Computed values

Calculations on Si1 Sn1 (I2₁3) with DFT-HSE06 (remark: doubtful: it includes the strain energy of another functional's geometry) yield a formation energy from the elements of 0.39 eV atom⁻¹.

With DFT-PBEsol, we obtain for Co3 Cu6 Ti1 Zr2 (Fmmm) a formation energy from the elements of -0.18 eV atom⁻¹.

With DFT-r2SCAN, we obtain for P4 Sn3 (R3̄m) a formation energy from the elements of 0.04 eV atom⁻¹.

With DFT-PBEsol, we obtain for Ba1 S3 Y2 (P3̄m1) a formation energy from the elements of -2.15 eV atom⁻¹.

Calculations on Ag3 Ba1 Sb2 (C2/m) with DFT-PBEsol yield a formation energy from the elements of -0.41 eV atom⁻¹.

With DFT-HSE06, we obtain for Ga2 O6 Sc1 Y1 (P3̄) a formation energy from the elements of -2.90 eV atom⁻¹.

With DFT-HSE06, we obtain for Al2 Ga2 Rh3 Ru1 Ta4 (Imm2) a formation energy from the elements of -0.66 eV atom⁻¹.

Calculations on P2 Ta1 Ti1 (Pc) with DFT-PBEsol yield a formation energy from the elements of -1.06 eV atom⁻¹.

With SevenNet-l3i5 (machine-learned potential), we obtain for Ni1 P1 Ti1 (Pnma) a formation energy from the elements of -1.12 eV atom⁻¹.

Calculations on Al4 As1 Ga4 Sb7 (Cm) with DFT (LDA) (remark: doubtful: it includes the strain energy of another functional's geometry) yield a formation energy from the elements of -0.14 eV atom⁻¹.

Calculations on As3 Ga1 In6 Sb4 (Cm) with PET-MAD-S 1.6+D3(BJ) (machine-learned potential) yield a formation energy from the elements of -0.25 eV atom⁻¹.

With DFT-r2SCAN, we obtain for Co3 Mn2 Ni3 (P4mm) (remark: doubtful) a formation energy from the elements of -0.11 eV atom⁻¹.

Calculations on Mo1 Pt2 S12 Sn2 W1 (C2) with PET-OMat-S (machine-learned potential) (remark: doubtful: it includes the strain energy of another functional's geometry) yield a formation energy from the elements of -0.35 eV atom⁻¹.

Calculations on Ca8 Cd3 Si4 Zn1 (Pm3̄m) with optB88-vdW (remark: doubtful: it includes the strain energy of another functional's geometry) yield a formation energy from the elements of -0.50 eV atom⁻¹.

With r2SCAN+rVV10, we obtain for NiI3 (R-3) a formation energy from the elements of -0.47 eV atom⁻¹.

With DFT-r2SCAN, we obtain for Al12 Ta3 W1 (Immm) a formation energy from the elements of -0.32 eV atom⁻¹.

Calculations on Sc2Hf3ZrAl6 (Imm2) with PET-OMAD-S (machine-learned potential) yield a formation energy from the elements of -0.41 eV atom⁻¹.

With DFT-r2SCAN, we obtain for Cd3 Mg2 Se4 Te2 Zn1 (Cm) a formation energy from the elements of -0.92 eV atom⁻¹.

Calculations on LuCuSrSe3 (Cmcm) with DFT-r2SCAN yield a formation energy from the elements of -1.76 eV atom⁻¹.

With MACE-MPA-0 (machine-learned potential), we obtain for PdAuNiSn2 (P3m1) a formation energy from the elements of -0.29 eV atom⁻¹.

With PET-MAD-S 1.6 (machine-learned potential), we obtain for In2 Pt3 Sb1 (Cmcm) a formation energy from the elements of -0.60 eV atom⁻¹.

With r2SCAN+rVV10, we obtain for PtTeSeS3 (P-1) a formation energy from the elements of -0.18 eV atom⁻¹.

With rev-vdW-DF2, we obtain for a sheet of TiHf2S6 (P-31m) (1 layer) a formation energy from the elements of -1.55 eV atom⁻¹.

With PET-MAD-S 1.6 (machine-learned potential), we obtain for CsKMgPb (P21/m) a formation energy from the elements of -0.22 eV atom⁻¹.